Cs2Cu2ZrTe4 (C2) by HSE06 (remark: doubtful: it includes the strain energy of another functional's geometry) → energy relative to the C222 ordering with 100% unlike pairs 129.9 meV per atom
Cs2Cu2HfSe4 (C2) by SCAN+rVV10 (remark: doubtful: it includes the strain energy of another functional's geometry) → energy relative to the C222 ordering with 100% unlike pairs 142.2 meV per atom
Rb2Li2ZrS4 (C222), C222 order with 50% unlike pairs by PBEsol → energy relative to the C222 ordering with 100% unlike pairs -2.251 meV per atom
K2Au2ZrTe4 (C2) by PBEsol → energy relative to the C222 ordering with 100% unlike pairs 115.0 meV per atom